Computed values

| compound | symmetry | system | theory | remark | result |
|---|---|---|---|---|---|
| HfO2 | Pca21 | F on O's site next to Ti on Hf's site, charge -1, spin 1, on the O site with 3 Hf at a mean 2.10 Å, about C1 symmetry, nucleus: Hf with 7 O at 2.06 to 2.22 Å, 3.37 Å from the atom with the most spin | hybrid DFT (HSE06) | the electron may be partly the host's own | Voronoi spin population of the atom 0.008 electrons; d-orbital spin population in the atom's PAW sphere 0.007 electrons |
| 4H-carborundum | - | scandium–vacancy defect pair ($\mathrm{Sc_{Si}}$–$\mathrm{V_{C}}$), 4H polytype, charge 0, spin 1/2, on the hexagonal site of C and the quasi-cubic site of Si, about Cs symmetry, nucleus: Si with 4 C at 1.88 to 1.91 Å, 3.0 Å from the atom with the most spin | r²SCAN on HSE06 geometries | - | Voronoi spin population of the atom 0.023 electrons |